Calculated properties

Within HSE06, tin on the indium site in indium gallium zinc oxide in P2/m, no. 10 (ordered cation sublattice, most stable configuration taken separately for each charge state) (remark: not checked against measurements) is found to have a minimum principal component of the elastic dipole tensor, charge state +1, Fermi level at the valence band maximum (positive for expansion) of -4.0 eV, a P2 (principal elastic dipole components ordered P1 ≤ P2 ≤ P3, positive = expansive), q = +1, EF = E_VBM of -2.3 eV and a largest eigenvalue of the defect force-dipole tensor at charge +1, with the Fermi level at the valence band edge (positive when the defect expands the lattice) of 4.0 eV.
Within rev-vdW-DF2, Fe(C5H5)2(s) (molecular crystal in the P21/c structure, primitive cell of 2 formula units) is found to have a dens. of 1.643 g/cm³, a length of the crystallographic unique axis of 7.984 Å and a lowest zone-centre optical phonon wavenumber of 41 cm-1.
gaseous Al(EtCp) was studied in PBE0-D3(BJ), where its distance from the Al centre to the nearest C ligand atom equals 2.329 Å, its largest central-atom-to-ligand Al-C bond distance equals 2.348 Å, its q(Al) from IAO population analysis, central atom equals 0.29 e and its Bader charge of the central Al atom equals 0.79 e.
A Ga atom (bonded to 5 O; 3.31 Å from the defect) at interstitial H (charge +1; as a hydroxyl; nearest metals Ga at 2.5 Å, Ga at 2.6 Å, Ga at 2.6 Å, Ga at 3.2 Å and Ga at 3.3 Å) in Ga2O3 in the amorphous phase was studied in r2SCAN (remark: not checked against measurements; a learned potential made the glass; without the cell's charged background, about 0.2 eV higher per unit of positive charge; with the core hole its sign may differ), where its initial-state Ga 1s binding energy relative to the average for gallium in the defect-free film equals 0.01 eV and its Ga 1s binding energy shift without final-state effects, relative to the same atom in the absence of the defect equals -0.01 eV.
Within r²SCAN ΔSCF on r²SCAN+rVV10 geometries, an N atom (bonded to 2 C and Al, and to Al of the surface; one of 2 alike) of intact adsorbed Al(NMe2)3 on bare NiAl(110) (coverage 1.08 per nm²) (remark: not checked against measurements) is found to have a core-level N 1s binding-energy shift (relative to N bonded to 2 C and Al in gaseous Al(NMe2)3, after adding the adsorbate-free surface's work function) of -0.12 eV, an initial-state part of the N 1s shift (relative to N bonded to 2 C and Al in gaseous Al(NMe2)3, after adding the adsorbate-free surface's work function) of 2.07 eV and a final-state (screening) part of the N 1s shift (relative to N bonded to 2 C and Al in gaseous Al(NMe2)3, after adding the adsorbate-free surface's work function) of -2.19 eV.
Within optB88-vdW//r²SCAN+rVV10, the reaction Mo(NMe2)4 → C8H23MoN4* + H* (by C-H scission; Mo(NMe2)4 = tetrakis(dimethylamido)molybdenum) on bare Cu(111) (0.88 nm² cell) (remark: not checked against measurements) is found to have a reaction energy to the adsorbed products relative to the separated reactants (annealed surface) of -0.87 eV.
Within r2SCAN, ditungsten nitride in I41/amd, no. 141 (remark: not checked against measurements; the lattice has imaginary phonons at 295 K in one or more functionals) is found to have an open Fermi surface sheets as a percentage of total Fermi surface area of 33 %, a relative Fermi surface area of closed electron-like pockets of 63 % and a closed hole pockets, proportion of FS area of 4 %.
A C atom (bonded to 3 H and Si; C-Si 1.86 Å; one of 2 alike) of intact adsorbed SiMe3(NEt2) on O(2×2)/Ru(0001) surface with hcp-site O at 1/4 ML coverage (at a coverage of 0.99/nm²) was studied in r²SCAN ΔSCF on r²SCAN+rVV10 geometries (remark: its lab check passed, but had no case like this; the hole is probably overscreened in this small cell), where its binding energy Eb of the carbon 1s level with respect to the Fermi energy after calibration to one experimental line equals 284.23 eV.